At the r²SCAN+rVV10 on rescaled rev-vdW-DF2 geometries level, Si penetration into Cu(100) (1.7 Si atoms/nm², from its most stable site on the surface to that 2.15 to 4.3 Å deep) (remark: not checked against measurements; a whole plane shifted sideways, so it may depend on the slab's size; the saddle leads to a state with a displaced host atom) shows a ZPE-uncorrected overall barrier of 2.92 eV.
At the PBEsol on HSE06 geometries level, a magnesium substitutional on boron complexed with a beryllium substitutional on boron in cubic boron nitride (charge -1, spin 1/2, about Cs symmetry, nucleus: Be with 4 N at 1.64 to 1.67 Å, part of the defect, 1.64 Å from the atom with the most spin) shows an A_iso(⁹Be) of 2.95 MHz, a ⁹Be anisotropic hyperfine parameter b (A∥ = a + 2b) of -0.60 MHz, an e²qQ/h (⁹Be) of 0.54 MHz and an integrated spin magnetization in the atom's Voronoi volume of 0.009 electrons.
At the one-shot HSE06 on r²SCAN+rVV10 orbitals and geometries level, an unsupported 6-cation-layer slab model of the rutile (P42/mnm) TiO2 (110) surface (2×1 cell, bare, doped with 2 Lu for Ti and 1 O vacancy per 38 Å² cell, dopants in the middle layers) (remark: not checked against measurements; the k-mesh can miss a band edge; 4f levels left out) shows a surface ionization potential on the side where the vacuum level lies higher of 8.49 eV and a lower of the two faces' vacuum levels minus the valence band edge energy of 7.59 eV.
According to r²SCAN on HSE06 geometries, vanadium (V, which isn't a vacancy) on Si's site in 3C-SiC (F-43m) (3C polytype, charge -1, spin 1, about Td symmetry, nucleus: C with 3 Si at 1.85 Å and 1 V at 2.02 Å, 2.02 Å from the atom with the most spin, mean of 4 alike) has an integrated spin magnetization in the atom's Voronoi volume of 0.000 electrons.
According to r²SCAN+rVV10, the reaction Ge-H* + SiH2Cl2 → Ge-Cl* + SiH3Cl (ligand's swap with surface hydrogen) on 2×1-reconstructed Ge(100) with each dimer atom terminated by one H (1.28 nm² cell) (remark: not checked against measurements) has an adsorption energy before reaction, E(adsorbed) − E(separated) of -0.29 eV, a reaction energy with both reactants and products at infinite separation of 0.17 eV, an energy of the adsorbed products relative to the separated reactants, before desorption of -0.10 eV and a ΔE_des of the gaseous product of 0.27 eV.
At the PBEsol on HSE06 geometries level, a gallium substitutional on silicon complexed with a gallium substitutional on silicon in α-quartz silicon dioxide (P3_221, #154) (charge -1, spin 1/2, about C1 symmetry, nucleus: Si with 4 O at 1.59 to 1.62 Å, 3.99 Å from the atom with the most spin) shows an integrated spin magnetization in the atom's Voronoi volume of 0.000 electrons.
At the r2SCAN meta-GGA level, the 13 non-hydroxyl O atoms (those within 4 Å of the defect) at interstitial H (charge +1; as a hydroxyl; nearest metals Ga at 2.4 Å, Ga at 2.4 Å, Ga at 2.8 Å, Zn at 2.9 Å and Ga at 3.0 Å) in amorphous ternary oxide containing gallium and zinc in a mole ratio of 5 to 1 (remark: not checked against measurements; a learned potential made the glass; without the cell's charged background, about 0.2 eV higher per unit of positive charge) shows an initial-state contribution to the mean oxygen 1s binding-energy shift from the same atoms in the absence of the defect of 0.11 eV.
According to r²SCAN+rVV10, an isolated Zn adatom on an α-Al2O3(0001) slab hydroxylated to 15.3 bridging OH per nm² (unreacted with the surface) (remark: this method missed its lab check) has an adsorption energy relative to the isolated gas-phase atom (positive = exothermic) of 0.27 eV.
According to ωB97X-D3(BJ), the reactant complex of the gas-phase protolysis RuF5 + CH3CH(CH3)OH → Ru(CH3CH(CH3)O)F4 + HF (quartet) has a d(H–F) for the bond formed by the reaction of 2.32 Å and a hydrogen-fluorine bond order from Mayer analysis for the bond that the reaction forms of 0.00.
According to r2SCAN meta-GGA, a sodium substitutional on zinc complexed with an aluminum substitutional on zinc in ZnO (zinc(II) oxide) (charge 0, C1 symmetry, local vibrational mode: the highest of 7, mainly a stretch of O-Al) has a squared amplitude of the normalised mass-weighted eigenvector on one O atom at a distance of 1.75 Å from the defect Al of 0.60, a fractional contribution of the defect's aluminum atom to the kinetic energy of the mode of 0.36 and an angle between the c axis and the displacement of the defect Al atom of 69 degrees.
According to ωB97M-V/SMD//B3LYP-D4 with 12 explicit outer waters plus a DLPNO-CCSD(T) correction found without them, the reaction of [Ge(OH)5]⁻ with C2H5NO2 in water to give [Ge(C2H3NO2)(OH)3]⁻ and 2 H2O (ligand, in any protonation state: acetohydroxamate) (remark: not checked against measurements, and ωB97M-V/SMD's mean absolute error on binding constants is 2.5 log units) has a log_10 K (25 °C) of 8.2.
According to HSE06 hybrid DFT, S on Si's site next to interstitial F in diamond cubic Si (Fd-3m) (charge 0, spin 1/2, about Cs symmetry, nucleus: Si with 4 Si at 2.36 to 2.37 Å, 5.88 Å from the atom with the most spin, mean of 3 alike) (remark: probably depends on the cell's size; sensitive to the k-mesh; the isotropic part lacks core polarization) has a ²⁹Si Fermi contact term of -20.3 MHz and an anisotropic part b of the silicon-29 hyperfine interaction (where A∥ = a + 2b) of -0.30 MHz.
At the PBEsol ΔSCF on r²SCAN+rVV10 geometries level, a C atom (in C12H30N4W; bonded to 3 H and N; C-N 1.47 Å; one of 3 alike) of reacted W(NtBu)2(NMe2)2 (turned into C12H31N4OW (with OH from the slab, on Hf and O)) on hydroxyl-covered monoclinic HfO2(-111) with OH densities of 2.3 nm⁻² (terminal) and 2.3 nm⁻² (bridging) (coverage 0.57 per nm²) (remark: its lab check passed, but had no case like this; other products may be lower) shows an EB(C 1s) (adsorbate-free surface E_vac = 0, calibrated to one experimental line) of 290.11 eV.
At the optB88-vdW//rev-vdW-DF2 level, the reaction Ru(chd)(CO)3* → Ru(CO)3* + chd* on Ru(10-15) precovered with 5.9 NH per nm² (1.69 nm² cell, chd: 1,3-cyclohexadiene) (remark: the same calculation in rev-vdW-DF2 missed its lab check on clean surfaces' barriers; the layer rearranges into a higher form than its reference, and a lower one may exist; the search may have missed a lower arrangement of the layer; the clean surface was searched harder than the layer; DFT didn't follow the whole path; it binds differently on the clean surface; the clean surface's value is doubtful) shows a ΔEa,app (covered − clean), with gas-phase reference states of 1.79 eV.
At the rev-vdW-DF2 level, the reaction CH3O* → CH3* + O* on Ir(100) shows a carbon-oxygen distance in the activated complex (bond being broken) of 1.88 Å, an absolute value of the transition-state imaginary frequency, frozen slab of 631 cm^-1, a transition-state net Bader charge of the adsorbate of -0.46 e and an E_ZPE(TS) − E_ZPE(IS) of -0.10 eV.
At the PBE0-D3(BJ)/SMD//B3LYP-D4 level, water-induced Si–O bond scission of Si(OH)3-OH in aqueous medium (6 further explicit waters, in pure water, associative path) (remark: this method missed its lab check) shows a Gibbs free energy barrier at 25 °C (largest rise from the reactants or any preceding minimum) of 71.0 kJ/mol and a log10 of the pseudo-first-order Eyring rate constant per bond in s⁻¹ at 25 °C in pure water of 0.4.
According to BEEF-vdW on rev-vdW-DF2 geometries, an ordered monolayer of the phosphonic acid C11H25O3P (R-PO(OH)2 → RPO3H* + ½ H2, R = undecyl) on bare Al(111) surface (4.84 molecules per nm², 1 per cell) (remark: not checked against measurements) has a surface work function prior to functionalisation of 4.32 eV.
At the RPBE on rescaled r²SCAN geometries level, cleavage through a sheet of interstitial B in the (111) plane of CoSi2 (Fm-3m) (fluorite-type structure, 2.05 B per nm² or 1 per 4 primitive cells of the plane, neutral cell, cut between atomic planes 1.53 Å apart, with Si outermost on both sides) (remark: not checked against measurements; may depend on the slab's thickness) shows an E_seg per B atom (bulk → relaxed cleavage surface, negative values weaken cohesion) of -1.12 eV, a relative change in relaxed work of separation with respect to the pure crystal of -13.6 % and a relaxed work of separation W_sep (both surfaces combined) of 2.27 J/m².
At the r²SCAN+rVV10 level, a single P-for-S substitution in a freestanding 2H-MoS2 monolayer strained in plane to εxx = εyy = +2% shows a thermodynamically stable charge state with the Fermi level at mid-gap of -1 e.
At the ωB97M-V/SMD//B3LYP-D4 level, ClO⁻ oxidation of the Si–H bond in Si(OSiH3)2(SiH3)-H in water (cluster model of native oxide on Si) (3 further explicit waters, etchant at 1 mol/L, multistep oxidation) (remark: this method missed its lab check; no saddle was found, so a constrained structure stands in for it; in ωB97M-V/SMD it lies below a neighboring minimum, so is no barrier from that side) shows a Gibbs energy of activation Δ‡G for TS1 measured from the isolated reactants (formation of the Si-O bond, 25 °C) of 30.2 kJ/mol.
According to HSE06//r²SCAN+rVV10, an individual iron adatom on the surface of monolayer 1T-SnS2 (remark: the same calculation in r2SCAN+rVV10 missed its lab check on barriers; the program warned about an electronic state; may depend on the cell and k-mesh; assumes that the spin changes freely along the path) has an activation energy for adatom hopping along the easiest direction of 0.471 eV.
At the r2SCAN meta-GGA level, nitrogen incorporated in place of oxygen in an amorphous Ga-Zn-O network (Ga-to-Zn ratio of 1 to 2) (at an O site originally bonded to Ga at 1.77 Å, Zn at 1.90 Å, Zn at 1.96 Å) (remark: a learned potential made the glass; not checked against measurements, and a related check on crystals missed; the RPA puts such levels lower in energy; one site in one model) shows a (+/-) defect level below the bottom of the conduction band of 0.63 eV.
According to rev-vdW-DF2, the reaction Al(CH3CH(CH2)CH3)Br* → AlBr* + CH3CH(CH2)CH3* on Al-terminated D023-ZrAl3(110) has an aluminum-carbon distance in the activated complex (bond being broken) of 2.44 Å, an absolute value of the transition-state imaginary frequency, frozen slab of 28 cm^-1, a transition-state net Bader charge of the adsorbate of -0.82 e and an E_ZPE(TS) − E_ZPE(IS) of -0.02 eV.
At the HSE06 hybrid DFT level, silicon on the nitrogen site complexed with a boron substitutional on silicon in beta-silicon nitride (on the N site with 3 Si neighbours at a mean 1.73 Å, net spin 1 μB at charge +1 and 0 μB at charge 0) (remark: the same atoms are lower as another defect; from an extrapolated curve; such barriers missed their lab check, and real ones can be far lower) shows a height of the crossing point above the initial-state minimum in the configuration coordinate diagram, electron capture at q = +1 of 2.39 eV.